First-principles data

At the GGA-PBE level, a (001) slab of Ta₂NbGe₆ (space group C222) (thickness t = 20.4 Å) shows an E_surf of 1.72 J m⁻².

At the GGA-PBE level, a (010) slab of ZrTa (space group Cmmm) (thickness t = 14.3 Å) (remark: doubtful: it includes the strain energy of another functional's geometry) shows an E_surf of 1.53 J m⁻².

At the PET-OMat-S (machine-learned potential) level, a (110) slab of Mn₂Fe₂Co (space group C2/m) (thickness t = 11.1 Å) shows an E_surf of 2.61 J m⁻².

According to SevenNet-0 (machine-learned potential), a (100) slab of HfZrN (space group Cmmm) (thickness t = 7.5 Å) has an E_surf of 1.63 J m⁻².

At the GGA-PBE level, a (112̄0) slab of CdSnS₃ (space group R3̄) (thickness t = 6.6 Å) shows an E_surf of 0.17 J m⁻².

According to LDA, a (001) slab of Zr₂N (space group P4₂/mnm) (thickness t = 4.9 Å) (remark: doubtful: it includes the strain energy of another functional's geometry) has an E_surf of 2.62 J m⁻².

According to GGA-PBEsol, a (010) slab of Li₂RuSb₂ (space group Cmcm) (thickness t = 21.0 Å) has an E_surf of 0.17 J m⁻².

According to GGA-PBE, the (010) surface of K2CuAs (space group Cmcm) (7.6 Å film) has an E_surf of 0.41 J m⁻².

According to PW91, a (0001) slab of β-Si₃N₄ (thickness t = 5.9 Å) (remark: doubtful: it includes the strain energy of another functional's geometry) has an E_surf of 2.58 J m⁻². When Si3N4 (phase not stated) is measured, the mean surface energy is 1.8 J/m² (clean powder surface).

At the SevenNet-l3i5 (machine-learned potential) level, a (100) slab of Li₃PS₂Se₂ (space group P4̄2₁m) (thickness t = 6.2 Å) shows an E_surf of 0.17 J m⁻².

According to revPBE, a (100) slab of ordered Zr₀.₅Ti₀.₅N (space group Pmmn) (thickness t = 4.6 Å) (remark: doubtful: it includes the strain energy of another functional's geometry) has an E_surf of 2.37 J m⁻².

According to RPBE, a (101̄0) slab of wurtzite AlAs (space group P6₃mc) (thickness t = 13.8 Å) (remark: doubtful: it includes the strain energy of another functional's geometry) has an E_surf of 0.52 J m⁻².